DFT results

Task: estimate the r2SCAN result for VMoSi2Ge2 [Cm, no. 8].
Answer: average distance from Si to its 10 nearest neighbors 2.646 Å and average distance from Ge to its 10 nearest neighbors 2.653 Å